Simulation summary

compound, symmetry, system, method, result
VHfTa₂C₂ (vanadium hafnium tantalum carbide), "Amm2, orthorhombic", pressurized to 6 GPa, DFT (LDA), computed band-gap energy 0.00 eV
CaMg₇Ge₄ (calcium magnesium germanide), "P4̄3m, cubic", -, DFT-PBE, mean atomic volume 23.1 Å3/atom